{"formula": "trigonal Al2AsB2P3(11-20) surface", "sg": "P3m1", "case": "7.0 Å film", "xc": "PBEsol", "E_vac − E_CBM [eV]": 4.24}
{"formula": "high-pressure orthorhombic iron tetraphosphide(010) surface", "case": "10.1 Å film", "xc": "r2SCAN", "E_vac − E_CBM [eV]": 4.31}
{"formula": "ZrSnS4", "sg": "Cm", "case": "sheet, 4 layers", "xc": "TM", "E_vac − E_CBM [eV]": 6.14}
{"formula": "MgCd4O5", "sg": "I-4", "case": "(100) surface, 11.8 Å film", "xc": "mTASK", "E_vac − E_CBM [eV]": 4.43}
{"formula": "tetragonal ordered CdSe0.5Te0.5(100) surface", "sg": "P4/nmm", "case": "4.2 Å film", "xc": "r2SCAN", "E_vac − E_CBM [eV]": 3.99}
{"formula": "Tl2RuCl2Br4", "sg": "C2/m", "case": "(001) surface, 5.8 Å film", "xc": "HSE06", "remark": "doubtful: this k-mesh is coarse for a metal", "E_vac − E_CBM [eV]": 5.52}
{"formula": "orthorhombic BaBr3Rb(100) surface", "sg": "Pmmn", "case": "4.9 Å film", "xc": "HSE06", "E_vac − E_CBM [eV]": 2.08}
{"formula": "tetragonal CdGeK2Se4(001) surface", "sg": "I-42m", "case": "6.8 Å film", "xc": "HSE06", "E_vac − E_CBM [eV]": 5.10}
{"formula": "CaMg2AsSb", "sg": "P3m1", "case": "(11-20) surface, 13.5 Å film", "xc": "PBEsol", "E_vac − E_CBM [eV]": 3.28}
{"formula": "BeZnS2", "sg": "Pmn21", "case": "(010) surface, 14.5 Å film", "xc": "HSE12s", "E_vac − E_CBM [eV]": 2.78}
{"formula": "monoclinic Ag2BaS2Se2Sn(100) surface", "sg": "C2", "case": "4.1 Å film", "xc": "r2SCAN", "E_vac − E_CBM [eV]": 3.63}
{"formula": "monoclinic ordered AlP0.4As0.4Sb0.2(010) surface", "sg": "Cm", "case": "6.0 Å film", "xc": "HSE06", "E_vac − E_CBM [eV]": 4.91}
{"formula": "tetragonal CsNbTe4Tl2(001) surface", "sg": "I-42m", "case": "9.0 Å film", "xc": "LDA", "E_vac − E_CBM [eV]": 3.60}
{"formula": "orthorhombic AgInS3Ti(010) surface", "sg": "Cmcm", "case": "22.7 Å film", "xc": "mBEEF", "E_vac − E_CBM [eV]": 4.43}
{"formula": "Ga2S2Te", "sg": "Cc", "case": "(010) surface, 6.9 Å film", "xc": "HSE06", "E_vac − E_CBM [eV]": 4.08}
{"formula": "BaRhO6I", "sg": "P312", "case": "(11-20) surface, 7.9 Å film", "xc": "PBEsol", "E_vac − E_CBM [eV]": 4.78}
{"formula": "trigonal CeH2O6P2", "sg": "P-3m1", "case": "sheet, 3 layers", "xc": "TM", "E_vac − E_CBM [eV]": 5.25}
{"formula": "As2Ga3P", "case": "(010) film, about 10 Å thick ({10-10} on the underlying hexagonal axes), with Sb for the outermost As", "xc": "r2SCAN", "E_vac − E_CBM [eV]": 3.82}
{"formula": "orthorhombic ordered La2S0.5Se2.5(100) surface", "sg": "Immm", "case": "8.6 Å film", "xc": "PBEsol", "E_vac − E_CBM [eV]": 3.63}
{"formula": "CdZnS2", "sg": "Pmc21", "case": "(110) surface, 10.2 Å film", "xc": "HISS", "E_vac − E_CBM [eV]": 3.64}
{"formula": "ZrF4", "sg": "P21/c", "case": "(001) surface, 3.8 Å film", "xc": "WC", "E_vac − E_CBM [eV]": 5.17}
{"formula": "YGaN2", "sg": "P3m1", "case": "(11-20) surface, 3.5 Å film", "xc": "PBEsol", "E_vac − E_CBM [eV]": 1.98}
{"formula": "trigonal Ba2S3Sr(10-10) surface", "sg": "P-3m1", "case": "15.2 Å film", "xc": "LDA", "E_vac − E_CBM [eV]": 2.64}
{"formula": "triclinic AsS2Tl", "sg": "P-1", "case": "sheet, 1 layer", "xc": "HSE06", "E_vac − E_CBM [eV]": 3.31}